[PBEsol ΔSCF on r2SCAN+rVV10 geometries] bare Pd(111) surface, surface Pd atom (bonded to 9 Pd; level with the surface's top heavy atom; one of 16 alike): core-level Pd 3d5/2 binding energy (from the Fermi level, calibrated to one measured line) = 334.79 eV, core-level Pd 3d5/2 binding-energy shift (relative to the substrate's own line) = -0.29 eV
[HSE06 ΔSCF on r2SCAN+rVV10 geometries] gaseous bis(acetylacetonato)palladium (Pd(acac)2), Pd atom (bonded to 4 O), isolated-molecule calculation (remark: its lab check passed, but lacked some of these elements; its calibration, in a metal, may not carry over; less sure for a transition metal in a compound): core-level Pd 3d5/2 binding energy (from the vacuum level, calibrated to one measured line) = 343.75 eV